Computed values

SiC in F-43m, N on C's site at the C core of the 90° Shockley partial, Burgers vector 1/6⟨112⟩, line along ⟨110⟩, glide plane (111), core structure: glide set, with the double-period reconstruction, one defect per 12.3 Å of line by dielectric-dependent r2SCAN hybrid on r2SCAN geometries (remark: the same calculation in r2SCAN missed its lab check in Si) → dislocation binding energy of the defect with charge +1, positive if attractive 0.48 eV
cubic indium phosphide in F-43m, No. 216, Be_In substitutional defect in the In core of a 60° full dislocation, Burgers vector 1/2⟨110⟩, line along ⟨110⟩, glide plane (111), core structure: glide set, with a 5/7 ring and a single period, one defect per 16.7 Å of line by r²SCAN (remark: this method missed its lab check in Si; includes the potential of a charged line, which depends on the cell) → dislocation binding energy of the defect with charge -1, positive if attractive 0.50 eV
cubic silicon in Fd-3m, No. 227, V interstitial at the 90° Shockley partial dislocation, Burgers vector 1/6⟨112⟩, line along ⟨110⟩, glide plane (111), core structure: glide set, with the single-period reconstruction, one defect per 15.4 Å of line by HSE06 on r2SCAN geometries (remark: the same calculation in r2SCAN missed its lab check; the clean core has a lower form, which was corrected for) → dislocation binding energy for a Fermi level 0.1 eV above the valence band maximum, positive if attractive 0.22 eV, dislocation binding energy for a Fermi level 0.98 eV above the valence band maximum, positive if attractive 0.62 eV
AlAs in F-43m, C on As's site at the Al core of the 30° Shockley partial, Burgers vector 1/6⟨112⟩, line along ⟨110⟩, glide plane (111), core structure: glide set, with its core atoms paired along the line, one defect per 16.1 Å of line by HSE06 on r2SCAN geometries (remark: the same calculation in r2SCAN missed its lab check in Si; includes the potential of a charged line, which depends on the cell) → defect–dislocation binding energy at midgap EF, q = +1 at the core and q = -1 in the bulk, positive for attraction 0.67 eV, dislocation binding energy of the defect with charge -1, positive if attractive 0.15 eV
cubic gold in Fm-3m, No. 225, substitutional Mo on the Au site at the 1/2⟨110⟩ 60° dislocation, Burgers vector b = 1/2⟨110⟩, ξ = ⟨110⟩, glide on (111), linear defect density of 1 per 8.7 Å by RPBE on PBEsol geometries (remark: the same calculation in r2SCAN missed its lab check in other metals; relaxed with another moment than this method's; only the best place tried, as it's hardly bound or is repelled) → dislocation binding energy Eb (Eb > 0 means attraction) -0.06 eV
cubic gallium antimonide in F-43m, No. 216, B_Ga substitutional defect at a 30° Shockley partial with Sb core, Burgers vector 1/6⟨112⟩, line along ⟨110⟩, glide plane (111), core structure: glide set, with its core atoms paired along the line, one defect per 17.3 Å of line by r²SCAN (remark: this method missed its lab check in Si) → dislocation binding energy for a Fermi level 0.09 eV above the valence band maximum, positive if attractive 0.25 eV, dislocation binding energy for a Fermi level 0.36 eV above the valence band maximum, positive if attractive 0.25 eV
cubic gallium arsenide in F-43m, No. 216, V_As defect at the pure-edge Lomer dislocation with As core, Burgers vector 1/2⟨110⟩, line along ⟨110⟩, glide plane (001), core structure: 5/7 ring, one defect per 16.0 Å of line by HSE06 on r2SCAN geometries (remark: the same calculation in r2SCAN missed its lab check in Si; includes the potential of a charged line, which depends on the cell; the crystal between the cell's cores is strongly sheared) → E_bind to the dislocation, positive when bound, EF at 47% of Eg from the valence band maximum, q_core = -1 and q_bulk = +1 1.62 eV, dislocation binding energy of the defect with charge +1, positive if attractive 1.39 eV, dislocation binding energy of the defect with charge -1, positive if attractive 1.94 eV
GaN in P63mc, Se on N's site at the threading edge (a-type) dislocation, Burgers vector 1/3⟨11-20⟩, line along [0001], glide plane (1-100), core structure: 8 ring, one defect per 10.4 Å of line by r²SCAN (remark: this method missed its lab check in Si; the clean core has a lower form, which was corrected for; the core shifts or is rebuilt, so it depends on the defects' spacing) → dislocation binding energy for a Fermi level 0.5 eV above the valence band maximum, positive if attractive 2.86 eV, dislocation binding energy for a Fermi level 2.03 eV above the valence band maximum, positive if attractive 3.88 eV
Nb in Im-3m, interstitial Cl at the 1/2⟨111⟩ edge dislocation, Burgers vector 1/2⟨111⟩, line along ⟨112⟩, glide plane (110), one defect per 8.0 Å of line by PBEsol (remark: the same calculation in r2SCAN missed its lab check in other metals) → dislocation binding energy Eb (Eb > 0 means attraction) 1.23 eV
cubic palladium in Fm-3m, No. 225, Rh_Pd at the 1/2⟨110⟩ edge dislocation, Burgers vector b = 1/2⟨110⟩, ξ = ⟨112⟩, glide on (111), linear defect density of 1 per 9.5 Å by RPBE on PBEsol geometries (remark: the same calculation in r2SCAN missed its lab check in other metals) → dislocation binding energy Eb (Eb > 0 means attraction) 0.04 eV